rhombohedral Ca2BiCl (R-3m, #166) by r²SCAN+rVV10 -> formation energy -1.61 eV/atom
full-Heusler Fe2NbAl (Fm-3m, #225) by DFT-r2SCAN -> formation energy -0.22 eV/atom